A Tl_In center (5-fold site) in CaAu₂In₂ [P-1] (1 in every 12 substituted) was studied in DFT-r2SCAN, where its lattice constant a equals 4.813 Å, its lattice parameter b equals 5.353 Å, its lattice constant c equals 9.445 Å, its ⟨d⟩ from the doped site to its 5 NNs equals 2.933 Å and its per-atom volume change ΔV/V_0 equals 0.409 %.

Within DFT-r2SCAN, In₇As₆Sb [P1] is found to have a lattice constant a of 8.727 Å, a lattice parameter b of 9.761 Å and a lattice constant c of 11.55 Å.

Within DFT-r2SCAN, a Fe_Mo center in ordered W₀.₇₅Mo₀.₂₅Si₂ [P4/mmm] (1 in every 4 substituted) is found to have a lattice constant a of 3.206 Å, a lattice constant c of 15.57 Å, a ⟨d⟩ from the doped site to its 10 NNs of 2.574 Å and a per-atom volume change ΔV/V_0 of -0.522 %.

Within DFT-r2SCAN, a N_O center in Ra₂ScPtO₆ [Fm-3m] (1 in every 24 substituted) is found to have a lattice constant a of 8.266 Å, a ⟨d⟩ from the doped site to its 2 NNs of 2.063 Å and a per-atom volume change ΔV/V_0 of 0.226 %.